At the r2SCAN level, BaAg₅Al₇ [#44] shows a net magnetization of 0.00 μB/atom. At the r2SCAN+rVV10 level, Al₂SiO₅ [#15] shows a net magnetization of 0.00 μB/atom. At the r2SCAN level, CsZr2N3 [P-3m1] shows an average volume per atom of 15.7 Å^3/atom. At the HSE06 with spin-orbit coupling where it matters, at 300 K level, TeO2 [Ia-3] (carriers: electrons) shows a HSE06 electron DOS mass of 0.40 m₀. At the HSE06 with spin-orbit coupling level, CsKSn₂O₃ [#166] shows a difference between the direct and fundamental band gaps (HSE06+SOC) of 0.00 eV and a spin–orbit lowering of the HSE06 gap E_g of 0.09 eV. According to r2SCAN, Sc₅O₆ [#12] has an E_form of -3.42 eV/atom. According to r2SCAN, Al3V3O8 [R-3m] has a shear modulus of 110 GPa and an elastic modulus of 281 GPa. According to r2SCAN, Ac₃BC₂N(0 1 0) [#10] (remark: perhaps lowered by a distortion) has a specific surface energy of 0.75 J/m².